First-principles data

Task: estimate the HSE06 on r²SCAN geometries result for an O atom (bonded to 2 In and 2 Ga; 2.92 Å from the defect) at an O vacancy holding one H (charge -1; as H on metal; the missing O was bonded to 3 Ga; nearest metals Ga at 1.4 Å, Zn at 2.0 Å, Ga at 2.3 Å, Zn at 3.0 Å and Ga at 3.2 Å) in amorphous In-Ga-Zn-O (In:Ga:Zn = 1:2:1) (remark: such values missed their lab check; a learned potential made the glass; metals trap two of the electrons, and in HSE06 such forms are almost never as stable as charge +1).
Answer: quadrupole coupling C_Q of ¹⁷O 2.37 MHz